{"formula": "Al4GaInSb2As4", "sg": "C2/m, monoclinic", "xc": "mBEEF", "remark": "doubtful: it includes the strain energy of another functional's geometry", "formation energy [eV/atom]": -0.08}
{"formula": "Pd5SnTe2", "sg": "I4/mmm", "case": "-2% biaxial strain in the (001) plane", "xc": "r2SCAN+D3(BJ)", "density of states within about 0.2 eV of the Fermi level [states/eV per atom]": 0.298, "energy relative to the unstrained cell [meV/atom]": 7.479, "mean in-plane stress, positive in tension [GPa]": -3.392}
{"formula": "CaCsSbCl6", "sg": "P312, trigonal", "case": "biaxially strained by +1% in the (0001) plane, cell otherwise fixed", "xc": "MACE-MPA-0 (machine-learned potential)", "energy relative to the unstrained cell [meV/atom]": 0.717, "mean in-plane stress, positive in tension [GPa]": 0.286}
{"formula": "ZnTiGeO5", "sg": "C2/c", "xc": "HSE06", "volume [Å³/atom]": 12.1}
{"formula": "Ag2Cu3Pt4", "sg": "Imm2, orthorhombic", "xc": "mBEEF", "density of states within about 0.2 eV of the Fermi level [states/eV per atom]": 0.704}
{"formula": "Cd3SbCl3", "sg": "Pm, monoclinic", "xc": "PET-OMat-S (machine-learned potential)", "shear modulus (Hill average) [GPa]": 6.64, "Young's modulus (Hill average) [GPa]": 17.16, "Poisson's ratio (Hill average)": 0.292, "longitudinal speed of sound in a polycrystal [km/s]": 2.491, "transverse speed of sound in a polycrystal [km/s]": 1.350, "elastic Debye temperature [K]": 134.8}
{"formula": "Li7TaO6", "sg": "R3", "xc": "evGW0@r2SCAN", "computed band gap [eV]": 7.37}
{"formula": "rock salt ZnTe", "sg": "Fm-3m, cubic", "xc": "HSE06", "computed band gap [eV]": 0.00, "experimental value": "ZnTe (F-43m): band gap = 2.26 eV (bulk)"}
{"formula": "ordered WS0.5Se1.5", "sg": "P3m1, trigonal", "xc": "rev-vdW-DF2", "volume [Å³/atom]": 19.9}
{"formula": "Ge7Si6C", "sg": "R3m, rhombohedral", "xc": "MACE-MPA-0 (machine-learned potential)", "formation energy [eV/atom]": 0.18}
{"formula": "TaTl2SCl5", "sg": "I4mm, tetragonal", "xc": "rMS-RPBEl", "remark": "doubtful", "electron effective mass [m_e]": 2.30}
{"formula": "AlGaSTeSe", "sg": "P1, triclinic", "case": "(100) plane strained biaxially by -0.5%", "xc": "SevenNet-0+D3(BJ) (machine-learned potential)", "volume [Å³/atom]": 24.9}
{"formula": "In6AgNi2Pd", "sg": "Pm, monoclinic", "xc": "PBEsol", "volume [Å³/atom]": 19.0}
{"formula": "Sn3InPt4La2", "sg": "P-4m2, tetragonal", "xc": "MS2", "remark": "doubtful", "density of states within about 0.2 eV of the Fermi level [states/eV per atom]": 0.513}
{"formula": "Cu2Au8Mn", "sg": "C2/m, monoclinic", "case": "(100) plane strained biaxially by -1.5%", "xc": "HSE06", "computed band gap [eV]": 0.00}
{"formula": "W2Co3PtNi2", "sg": "Pmm2", "xc": "HSE12s", "computed band gap [eV]": 0.00}
{"formula": "Al3Zn3Zr2", "sg": "Pmmm, orthorhombic", "xc": "PBEsol", "remark": "without LO-TO splitting", "highest zone-center phonon [cm-1]": 335}
{"formula": "NbCuO3", "sg": "C2/m, monoclinic", "xc": "MACE-MPA-0 (machine-learned potential)", "formation energy [eV/atom]": -2.04}
{"formula": "Mn2CrCl6", "sg": "C2/m, monoclinic", "xc": "B1WC", "largest spin moment on one atom [μB]": 4.533}
{"formula": "AlGa2In3P6", "sg": "Pm, monoclinic", "xc": "r²SCAN", "electron effective mass [m_e]": 0.13}
{"formula": "AlB4N5", "sg": "I-4m2, tetragonal", "case": "(100) plane strained biaxially by -1.5%", "xc": "PBEsol", "electron effective mass [m_e]": 0.51}
{"formula": "CoAu2Nb", "sg": "P4/mmm, tetragonal", "case": "with the lattice vectors of NbIr2Co", "xc": "PBEsol", "magnetic moment [μB/atom]": 0.00}
{"formula": "TaRhAl5", "sg": "P4/mmm", "xc": "SOGGA", "remark": "without LO-TO splitting", "highest zone-center phonon [cm-1]": 371}
{"formula": "GaB3N4", "sg": "Imm2, orthorhombic", "xc": "rev-vdW-DF2", "electron effective mass [m_e]": 0.58}